Calculated properties

According to PBEsol ΔSCF on r2SCAN+rVV10 geometries, a C atom (in C2H4O2; bonded to 2 O and C, and to C of the surface) of reacted acetic acid (turned into C3H7O2 (with CH3 from the slab, on Si)) on amorphous SiO2 bearing 4.1 silicon-bound CH3 groups per square nanometer (adsorbed at an areal density of 0.69/nm²) (remark: its lab check passed, but had no case like this; one small patch, and a learned potential made the glass; other products may be lower) has a core-level C 1s binding energy (from the vacuum level of the adsorbate-free surface, calibrated to one measured line) of 292.79 eV. According to r2SCAN ΔSCF on r2SCAN+rVV10 geometries, a C atom (in C3H10NSi; bonded to 3 H and Si; one of 3 alike) of reacted SiMe3(NHSiMe3) (split into C3H9Si (on O) and C3H10NSi (on Hf)) on clean m-HfO2(-111) (adsorbed at an areal density of 0.76/nm²) (remark: its lab check passed, but had no case like this; other products may be lower) has a core-level C 1s binding energy (from the vacuum level of the adsorbate-free surface, calibrated to one measured line) of 289.14 eV. According to HSE06 ΔSCF on r2SCAN+rVV10 geometries, a C atom (in C3H7AlO; bonded to H, O and 2 C) of the adsorbed product of the step O-H* + O-AlMe(OiPr)* → (O)2Al(OiPr)* + CH4 (earlier: AlMe2(OiPr) monomer binds at O-H and loses Me as CH4) on hydroxylated α-Al2O3(0001) surface with 15.3 bridging OH groups per nm² (adsorbed at an areal density of 0.73/nm²) (remark: its lab check passed, but had no case like this; the product may have lower forms) has a core-level C 1s binding energy (from the vacuum level of the adsorbate-free surface, calibrated to one measured line) of 290.78 eV. At the r2SCAN ΔSCF on r2SCAN+rVV10 geometries level, a C atom (in C11H24HfN3, which has no bond to the surface; bonded to H, 2 C and Hf; one of 5 alike) of reacted HfCp(NMe2)3 (turned into C11H24HfN3 (with H from the slab, with no bond to the surface)) on Ru(0001), with a full layer of H in fcc hollows (coverage 0.99 per nm²) (remark: its lab check passed, but had no case like this; other products may be lower; the hole is probably overscreened in this small cell; a charge-transfer final state, so the main line may lie higher) shows a core-level C 1s binding energy (from the Fermi level, calibrated to one measured line) of 285.76 eV. At the HSE06 ΔSCF on r2SCAN+rVV10 geometries level, a C atom (bonded to 2 C and N) of intact adsorbed aniline on amorphous InGaZnO4 with 6.9 OH per nm² (coverage 0.86 per nm²) (remark: its lab check passed, but had no case like this; one small patch, and a learned potential made the glass; the surface is metastable, as it has a lower form) shows a core-level C 1s binding energy (from the vacuum level of the adsorbate-free surface, calibrated to one measured line) of 291.18 eV. At the PBEsol ΔSCF on r2SCAN+rVV10 geometries level, a C atom (in CO; bonded to O, and to Si of the surface) of reacted Mo(CO)6 (split into C5MoO5 (on Si) and CO (on Si)) on adsorbate-free Si(100) with buckled Si-Si dimers in a p(2×2) arrangement (adsorbed at an areal density of 0.85/nm²) (remark: its lab check passed, but had no case like this; other products may be lower; less sure, as electrons probably drifted into a level that the hole pulls down) shows a core-level C 1s binding energy (from the vacuum level of the adsorbate-free surface, calibrated to one measured line) of 291.51 eV. According to r2SCAN ΔSCF on r2SCAN+rVV10 geometries, a C atom (bonded to 3 H and Pt; C-Pt 2.03 Å; one of 2 alike) of intact adsorbed Pt(MeCp)Me3 on clean Ir(111) (adsorbed at an areal density of 0.98/nm²) (remark: its lab check passed, but had no case like this; a charge-transfer final state, so the main line may lie higher) has a core-level C 1s binding energy (from the Fermi level, calibrated to one measured line) of 284.39 eV. According to r2SCAN ΔSCF on r2SCAN+rVV10 geometries, a C atom (bonded to H, O and 2 C) of intact adsorbed iPrOH on clean W(110) (adsorbed at an areal density of 0.88/nm²) (remark: its lab check passed, but had no case like this) has a core-level C 1s binding energy (from the Fermi level, calibrated to one measured line) of 286.83 eV. According to PBEsol ΔSCF on r2SCAN+rVV10 geometries, a C atom (in C6H18N3Ti; bonded to 3 H and N; one of 6 alike) of the adsorbed product of the step Ti(NMe2)4 → Ti(NMe2)3* + NMe2* on Mo(110) surface with a 1/2 ML (2×1) oxygen overlayer in threefold sites (adsorbed at an areal density of 0.89/nm²) (remark: its lab check passed, but had no case like this; the product may have lower forms) has a core-level C 1s binding energy (from the Fermi level, calibrated to one measured line) of 285.31 eV. According to PBEsol ΔSCF on r2SCAN+rVV10 geometries, a C atom (bonded to 3 H and C; one of 2 alike) of intact adsorbed HNEt2 on clean (110)-oriented RuAl surface (adsorbed at an areal density of 1.00/nm²) (remark: its lab check passed, but had no case like this) has a core-level C 1s binding energy (from the Fermi level, calibrated to one measured line) of 284.90 eV.